Within r2SCAN + transition-state theory, interstitial H in amorphous In-Mg oxide (In:Mg = 5:1) (145-atom sample no. 1) (remark: a learned potential made the glass; the activation energy is too high, to judge by measurements on In-Ga-Zn oxides) is found to have an E_a of defect diffusion in charge state +1, 100–400 °C of 1.28 eV and a log10 D_0 (cm²/s), q = +1, 100–400 °C of -2.5.

An O atom (of a hydroxyl; neighbours Zn at 2.01 Å (which has 4 O), Zn at 2.03 Å (4 O), In at 2.19 Å (6 O); H at 1.004 Å; 1.0 Å from the defect) at interstitial H (charge +1; as a hydroxyl; nearest metals Zn at 2.4 Å, Zn at 2.4 Å, In at 2.6 Å, Zn at 2.7 Å and In at 2.9 Å) in amorphous phase of InGaZnO₄ (3 K/ps quench) (1 eV broadening applied, energy calibrant: measured ZnO peak) was studied in r2SCAN with a full core hole (remark: such values missed their lab check; a learned potential made the glass), where its oxygen K-edge XAS onset (0.25 Mb cross-section threshold) equals 534.06 eV, its O K-edge absorption centroid position in the 528–548 eV window equals 539.49 eV and its O K-edge XAS peak position (only peak) equals 538.9 eV.

Within hybrid DFT (HSE06), Na_{Al} in ordered In₀.₅Al₀.₅P (P4̄m2, #115) is found to have a nearest-neighbour distance d_NN of Na (neighbour: P), charge -1 of 2.64 Å, an off-center displacement of Na (charge state -1) of 0.23 Å, a nearest-neighbour distance d_NN of Na (neighbour: P), charge -2 of 2.62 Å and an off-center displacement of Na (charge state -2) of 0.02 Å.

Within HSE06 on r2SCAN geometries, an O atom (bonded to 1 In, 1 Ga and 1 Zn; 3.62 Å from the defect) at an O vacancy holding two H (charge +2; as one H on metal and a hydroxyl; the missing O was bonded to 2 In and 1 Ga; nearest metals Ga at 1.8 Å, In at 2.1 Å, In at 2.5 Å, Ga at 2.9 Å and Zn at 3.1 Å) in amorphous indium gallium zinc oxide with an atomic ratio of In:Ga:Zn = 2:3:1 (remark: such values missed their lab check; a learned potential made the glass; the sign means little, as η is near 1) is found to have a ¹⁷O quadrupolar coupling constant C_Q of -5.70 MHz.

diffusion of the interstitial O along the coincidence interface of Al3Sc(111) with N-terminated WC-type TaN(0001) (matched at 1:4 surface cells, rotated by 0°, TaN strained by -1.6% and -1.6%) was studied in DFT (PBEsol) (remark: the same calculation in r2SCAN missed its lab check; an idealized interface), where its diffusion barrier along [101̄] equals 1.07 eV, its diffusion barrier along [1̄21̄] equals 1.07 eV, its migration barrier along the easiest direction, referenced to bulk equals 0.64 eV and its migration barrier in the easiest direction minus the bulk's, plus the segregation energy equals -0.40 eV.

Within DFT (r2SCAN), interstitial Ag at the Cd core of the 30° Shockley partial in CdTe (F-43m) (Burgers vector 1/6⟨112⟩, line along ⟨110⟩, glide plane (111), core structure: glide set, unreconstructed, one defect per 18.5 Å of line) is found to have a shortest bond length of Ag at the dislocation core in the +1 charge state of 2.87 Å, a q_Löwdin(Ag) at the dislocation core, defect charge q = +1 of 0.49 e, a separation between the most favourable binding site and the centre of the dislocation core in charge state +1 of 6.7 Å and an excess Voronoi volume of its most stable site in the clean dislocation core, for charge state +1 of 1.6 %.

An O atom (bonded to 1 Ga and 3 Zn; 2.73 Å from the defect) at an O vacancy holding two H (charge +2; as one H on metal and a hydroxyl; the missing O was bonded to 1 Ga and 3 Zn; nearest metals Zn at 1.8 Å, Zn at 1.9 Å, Ga at 2.2 Å, Zn at 2.9 Å and Ga at 3.3 Å) in amorphous indium gallium zinc oxide with an atomic ratio of In:Ga:Zn = 1:3:2 was studied in LAK on r2SCAN geometries (remark: such values missed their lab check; a learned potential made the glass), where its ¹⁷O quadrupolar coupling constant C_Q equals 2.91 MHz.

Within DD-PBE0 on HSE06 geometries, the Fᵢ–Ga_{Si} pair in 4H-SiC (4H polytype, charge -1, spin 1/2, on the hexagonal site of Si, about C1 symmetry, nucleus: Si with 1 F at 1.79 Å and 4 C at 1.89 to 1.94 Å, 1.89 Å from the atom with the most spin) (remark: this charge is never the stable one; the isotropic part lacks core polarization) is found to have a Fermi-contact hyperfine coupling a for silicon-29 of 20.9 MHz and a ²⁹Si anisotropic HFCC A_aniso (A∥ = A_iso + 2A_aniso) of 0.73 MHz.

The Va_{O}–Ca_{Ga} pair in monoclinic Ga₂O₃ (ground-state structure at each charge state q) was studied in hybrid DFT (HSE06) (remark: the supercell may bias an open shell's anisotropy; its two charges lie on unlike sites or axes; not checked against measurements), where its ε(+2/+1) − E_VBM at ΔV/V = -1.5% (hydrostatic) equals 0.423 eV, its ε(+2/+1) − E_VBM at ΔV/V = +1.5% (hydrostatic) equals 0.282 eV, its defect level E(+2/+1) − E_v, (001) biaxial strain of -2% equals 0.414 eV, its defect level E(+2/+1) − E_v, (001) biaxial strain of +2% equals 0.193 eV, its defect level E(+2/+1) − E_v, uniaxially stressed along [100] to -1% strain equals 0.418 eV and its defect level E(+2/+1) − E_v, uniaxially stressed along [100] to +1% strain equals 0.283 eV.

Ti₄₅Si₃₀C₂₅ (amorphous) (liquid-quenched) was studied in DFT (PBEsol) (remark: some light atoms bonded to each other; a learned potential made the glass), where its density of states at the Fermi level equals 0.52 states/(eV atom).

polar orthorhombic (Pca21) ZrO₂ with Er on 6.25% of the cation sites and compensating vacancies on 1.56% of the O sites (Zr₃₀Er₂O₆₃ SQS (one configuration), (111) film strained biaxially by +2%, collective polarization reversal with role reversal of polar and spacer layers) was studied in r2SCAN+rVV10, where its mean anion displacement between the two polarization states, relative to the cations equals 0.463 Å and its effective charge of an anion over its travel equals -1.96 e.

A vanadium-for-Ti substitution in titanium nitride (TiN) (Fm3̄m, #225) was studied in PBEsol on r2SCAN geometries (remark: not checked against measurements), where its heat of solution of vanadium (references: bulk V and bulk Ti) equals 1.49 eV.

A Cl atom (bonded to Cl, and to Hf of the surface; accepting an H bond from O) of intact adsorbed Cl2 on hydroxylated m-HfO₂(001) at a bridging OH coverage of 7.6 nm⁻² (areal coverage of 0.95 per square nanometer) was studied in PBEsol ΔSCF on r2SCAN+rVV10 geometries (remark: not checked against measurements; less sure, as electrons probably drifted into a level that the hole pulls down), where its Cl 2p3/2 core-level shift (CLS) from Cl bonded to Cl in the free Cl₂ molecule equals -2.14 eV.

The reaction Ti(NMe2)4 → Ti(NMe2)3* + NMe2* (dissociative adsorption) on bare Ir(111) surface (surface cell area 1.02 nm²) was studied in r2SCAN+rVV10, where its zero-point vibrational energy (ZPVE) correction to the adsorption energy of the reactant before it reacts equals 0.03 eV and its zero-point vibrational contribution to the energy of reaction, with the separated reactants as the zero of energy and the product as the final state equals -0.01 eV.

the gas-phase protolysis Pt(CH3)3Cp + N2H4 → Pt(NH2NH)(CH3)3 + CpH was studied in transition-state theory with Eckart tunneling on ωB97M-V//ωB97X-D3(BJ) (remark: this method missed its lab check on rates), where its log₁₀[k_∞(100 °C)/(cm³ molec⁻¹ s⁻¹)] equals -29.9, its log₁₀[k_∞(200 °C)/(cm³ molec⁻¹ s⁻¹)] equals -26.9, its log₁₀[k_∞(300 °C)/(cm³ molec⁻¹ s⁻¹)] equals -24.8 and its log₁₀[k_∞(400 °C)/(cm³ molec⁻¹ s⁻¹)] equals -23.4.

Within ωB97M-V//ωB97X-D3(BJ), the post-reaction complex of the gas-phase protolysis PtF₆ + HCl → PtClF₅ + HF (triplet electronic state) (remark: not checked against measurements; strong spin-orbit coupling is left out) is found to have an enthalpy relative to the separated reactants at 298 K of -123.7 kJ/mol.